* dried amorphous SiO2 with 1.4 × 10¹⁴ free OH/cm² and strained, exposed surface Si, tricarbonyl(trimethylenemethane)ruthenium adsorbed on a full inhibitor layer of aniline (bound by aniline → C6H6N* + H*; 1.4 per nm²), less one molecule per cell,, 1.45 nm² periodic slab model: ωB97M-V//r²SCAN+rVV10 (remark: not checked against measurements; one patch of a glass that a learned potential made; the slab has a lower form) molecular adsorption energy (negative if bound) -0.71 eV
* β-Si3N4(0001) with mixed OH/NH termination (6.0 and 6.0 groups per nm², respectively), (cyclopentadienyl)tris(dimethylamido)hafnium adsorbed, 1.50 nm² periodic slab model: rev-vdW-DF2//r²SCAN+rVV10 (remark: not checked against measurements; the slab has a lower form) molecular adsorption energy (negative if bound) -0.59 eV